the Zr adatom on Si-terminated C49 ZrSi2(130), ideal cut, lowest-energy termination
functional: r²SCAN
remark: this method missed its lab check on pure metals' adatoms; its lowest form is Si vacancy plus Si adatom plus Zr adatom; a lower path may exist; may depend on the cell's size; uses lower magnetic states in which it wasn't relaxed; this ideal face wouldn't be stable in equilibrium
E_saddle (⊥ [001], relative to the unreconstructed defect): 2.50 eV